DFT results

When solid Y(C15H26NSi)(C4H14NSi2)2 (C15H26NSi has SMILES Cc1c(C)c(C)[c-]([Si](C)(C)N2CCCC2)c1C, C4H14NSi2 has SMILES C[SiH](C)[N-][SiH](C)C) (molecular crystal, space group P21/c, Z = 4 in the primitive cell) is calculated with PBE0-D4//rev-vdW-DF2 (remark: the same calculation in rev-vdW-DF2 missed its lab check on differences between like compounds), the electronic sublimation energy (no vibrational corrections) is 144.3 kJ/mol, the approximate solid-to-gas enthalpy change at 298 K (static energy change − 2RT) is 139.3 kJ/mol and the van der Waals (D4) contribution to the static-lattice sublimation energy is 168.2 kJ/mol.
We ran DD-PBE0 on HSE06 geometries on an Os atom occupying a Mg lattice site in B1 magnesium monoxide (charge +2, spin 1, about D4h symmetry, nucleus: Os with 6 O at 1.98 to 2.05 Å, part of the defect and with the most spin) and found that its Voronoi spin population of the atom is 1.515 electrons.
We ran HSE06 on the Mn–P complex (Mn_Ga–P_N) in wurtzite gallium mononitride in P6_3mc (lowest-energy configuration for each charge state) (remark: not checked against measurements) and found that its hydrostatic strain-induced shift in formation energy for charge state q = +1 at ΔV/V = -1.5%, with E_F at the valence band maximum is 237 meV, its hydrostatic strain-induced shift in formation energy for charge state q = +1 at ΔV/V = +1.5%, with E_F at the valence band maximum is -232 meV, its E_form(ε_biax = -2%) − E_form(ε_biax = 0), (001) plane, q = +1, E_F = E_V is 681 meV, its E_form(ε_biax = +2%) − E_form(ε_biax = 0), (001) plane, q = +1, E_F = E_V is -520 meV, its change in defect formation energy at -1% strain under uniaxial stress along [100] for charge state +1, most favorable orientation, Fermi level at the VBM is 111 meV and its change in defect formation energy at +1% strain under uniaxial stress along [100] for charge state +1, most favorable orientation, Fermi level at the VBM is -124 meV.
When SiCl3N(C(CH3)(NCH3))(CH3) adsorbed on the mixed Co/Si-terminated CoSi2(110) surface is calculated with rev-vdW-DF2 (remark: a lower, chelated state may have been missed), the minimum adsorbate–surface N–Co distance is 2.05 Å, the largest C-N bond length inside the adsorbate is 1.48 Å, the internal C-C bond length of the adsorbate is 1.50 Å, the N-Si bond length of the adsorbed species is 1.73 Å and the largest Si-Cl bond length inside the adsorbate is 2.05 Å.
We ran r²SCAN on In substituting for Zn at the Zn core of a 30° Shockley partial in zinc monoselenide in F-43m (Burgers vector 1/6⟨112⟩, line along ⟨110⟩, glide plane (111), core structure: glide set, unreconstructed, one defect per 16.0 Å of line) and found that its In nearest-neighbour distance at the dislocation core (q = -1) is 2.56 Å, its Löwdin charge on In at the dislocation core in charge state -1 is -0.24 e, its distance of the lowest-energy site from the dislocation core centre, charge state -1 is 0.1 Å and its percentage excess in Voronoi volume, in the pristine core, at its preferred site in charge state -1 is 14.5 %.
When the Al–C complex (Al_Si–C_i) in diamond cubic elemental silicon in Fd-3m (spin-polarized, total moment 1 μB at charge state 0 and 0 μB at charge state -1, not the lowest-energy structure but a metastable one at charge state -1) is calculated with DD-r2SCAN + one-dimensional multiphonon theory with HSE06 coupling (remark: such values missed their lab check badly, and real capture can be far faster), the direct multiphonon electron capture cross-section at 300 K, charge state 0 is 2.7e-15 cm².
When a perovskite cell of 8 SrTiO3 units with co-substitution of 4 Sr by Na and 4 Ti by Nb (one SQS realization, zero-stress geometry, s.g. P1, a ≤ b ≤ c in pseudocubic notation) is calculated with LDA (remark: not checked against measurements), the lattice parameter a is 3.837 Å, the cell parameter along the b axis is 3.869 Å, the unit-cell edge length c is 3.896 Å and the cell volume per formula unit is 57.83 Å3.
When an O atom (bonded to 4 In; 3.26 Å from the defect) at an O vacancy with one H 4.4 Å away (charge -1; as H on metal; the missing O was bonded to 2 In and 2 Zn; the metals nearest to the vacant site are In at 1.8 Å, In at 2.0 Å, Zn at 2.2 Å, Zn at 3.2 Å and In at 3.5 Å) in amorphous In-Zn mixed oxide with a molar In-to-Zn ratio of 2:1 is calculated with HSE06 on r2SCAN geometries (remark: such values missed their lab check; a learned potential made the glass; the structure isn't a minimum in HSE06; it may ionize in a larger cell; metals trap two of the electrons, and in HSE06 such forms are almost never as stable as charge +1), the ¹⁷O QCC (C_Q) is -2.40 MHz.